Computed values

one Ag atom adsorbed on the Ru(0001) slab with an applied equibiaxial tensile strain of 3% by transition-state theory on PBEsol with r2SCAN+rVV10's prefactor (remark: not checked against measurements) -> rate per path of hopping in the easiest direction (25 °C) 4.4e+10 s⁻¹
diamond cubic Si, nearest-neighbor Sn_Si–Au_Si pair, charge 0, spin 1/2, about Cs symmetry, nucleus: Si with 4 Si at 2.35 to 2.37 Å, 2.36 Å from the atom with the most spin, mean of 2 alike by DD-PBE0 on HSE06 geometries (remark: the isotropic part lacks core polarization) -> isotropic ²⁹Si hyperfine coupling a -12.2 MHz, axial ²⁹Si hyperfine coupling b (A∥ = a + 2b) -3.83 MHz
low quartz (SiO2), nearest-neighbor Hf_Si–Hf_Si pair, charge +1, spin 1/2, about C1 symmetry, nucleus: O with 1 Si at 1.61 Å and 1 Hf at 1.90 Å, 2.51 Å from the atom with the most spin by r2SCAN on HSE06 geometries -> quadrupole coupling eQVzz/h of ¹⁷O -2.38 MHz, net spin on the atom (in its Voronoi cell) 0.062 electrons
diamond-cubic Ge [Fd-3m], Ga on Ge's site next to S on Ge's site, at the measured lattice, charge 0, spin 1/2, about C3v symmetry, nucleus: Ge with 4 Ge at 2.45 Å, 6.11 Å from the atom with the most spin, mean of 6 alike by DD-PBE0 on HSE06 geometries (remark: the cell is far too small for this state; sensitive to the k-mesh; the isotropic part lacks core polarization) -> isotropic ⁷³Ge hyperfine coupling a -17.4 MHz, axial ⁷³Ge hyperfine coupling b (A∥ = a + 2b) -0.38 MHz